First-principles data

amorphous Ni$_{50}$Zr$_{50}$ with one added Li atom, atom relaxed after insertion at the largest voids, unweighted mean over sites
functional: DFT (r2SCAN)
remark: not checked against measurements; a learned potential made the glass; some hops end in hardly any well
solution energy at the transition state of the lowest-barrier hop (bulk Li reference): 1.50 eV

amorphous Ti$_{37}$Al$_{27}$C$_{36}$ with one added Au atom, atom relaxed after insertion at the largest voids, unweighted mean over sites
functional: RPBE on r2SCAN geometries
remark: the same calculation in r2SCAN missed its lab check; a learned potential made the glass; an estimate, as the glass settled further at some sites; single hops understate the barrier to diffusion
solution energy at the transition state of the lowest-barrier hop (bulk Au reference): 0.58 eV

amorphous NbN with one added Nb atom, atom relaxed after insertion at the largest voids, unweighted mean over sites
functional: DFT (r2SCAN)
remark: this method missed its lab check; a learned potential made the glass; an estimate, as the glass settled further at some sites; the glass settled further at some sites; other atoms move most in some hops; single hops understate the barrier to diffusion
solution energy at the transition state of the lowest-barrier hop (bulk Nb reference): 1.96 eV